First-principles data

Formula; Space group; System; Functional; Result
CsCa(NO2)3; R3; -; DFT (r2SCAN); "C11 44.7 GPa; C12 17.3 GPa; C13 23.3 GPa; C33 43.5 GPa; C44 19.6 GPa; C14 5.8 GPa"
α-Pb3V2O8; -; -; DFT (r2SCAN); "V–O nearest-neighbor distance 1.70 Å; Pb–O nearest-neighbor distance 2.36 Å"
Be2Sn2AsP3; C2; at 600 K; DFT (r2SCAN); "κ_L along a 11 W/m·K; phonon thermal conductivity along b 12 W/m·K; lattice thermal conductivity κ_l in the c direction 12 W/m·K"
arsenopyrite-type RhP2; -; free holes; HSE06+SOC; "absolute Seebeck coefficient S(T = 600 K) at doping level N = 1e+18 cm⁻³ 619 uV/K; absolute Seebeck coefficient S(T = 600 K) at doping level N = 1e+19 cm⁻³ 423 uV/K; absolute Seebeck coefficient S(T = 600 K) at doping level N = 1e+20 cm⁻³ 233 uV/K; absolute Seebeck coefficient S(T = 600 K) at doping level N = 1e+21 cm⁻³ 85 uV/K"